Computed values

Within r²SCAN+rVV10, a regular Hf-O bond near the interface of amorphous-SiO₂-supported orthorhombic Hf₀.₅Zr₀.₅O₂(100) (0.2 Å into the orthorhombic Hf0.5Zr0.5O2 from interface 1, total charge 0, reaction: among the atoms of Hf-O + HF, a step that breaks Zr-O, Hf-O, Hf-O, Hf-O, Si-O and F-H and forms Zr-O, Hf-O, Hf-O, Si-F and O-H) (remark: one path at one site in one model; an end point may not be fully relaxed; not checked against measurements) is found to have an energy of the initial state relative to the neutral site alone and HF in the gas of -0.61 eV.